Within r2SCAN, Mn2ZrBC (Cmcm) is found to have a 4d-projected local density of states at the Fermi level per eV per zirconium atom of 0.40, a 3d-projected local density of states at the Fermi level per eV per manganese atom of 0.66, a 2p-projected local density of states at the Fermi level per eV per boron atom of 0.19 and a 2p-projected local density of states at the Fermi level per eV per carbon atom of 0.11.
Within r2SCAN, U2AsON (P3m1) is found to have a 6d-projected local density of states at the Fermi level per eV per uranium atom of 0.052, a 5f-projected local density of states at the Fermi level per eV per uranium atom of 0.77, a 4s-projected local density of states at the Fermi level per eV per arsenic atom of 0.003, a 4p-projected local density of states at the Fermi level per eV per arsenic atom of 0.042, a 2p-projected local density of states at the Fermi level per eV per oxygen atom of 0.015 and a 2p-projected local density of states at the Fermi level per eV per nitrogen atom of 0.013.
GaZn3Au2 (Pmc2_1) was studied in r2SCAN, where its 5d-projected local density of states at the Fermi level per eV per gold atom equals 0.069, its 3d-projected local density of states at the Fermi level per eV per zinc atom equals 0.006, its 4s-projected local density of states at the Fermi level per eV per gallium atom equals 0.12 and its 4p-projected local density of states at the Fermi level per eV per gallium atom equals 0.41.
Within r2SCAN, Rh9CoCr2 (P4/mmm) is found to have a 3d-projected local density of states at the Fermi level per eV per chromium atom of 0.75, a 3d-projected local density of states at the Fermi level per eV per cobalt atom of 0.84 and a 4d-projected local density of states at the Fermi level per eV per rhodium atom of 0.80.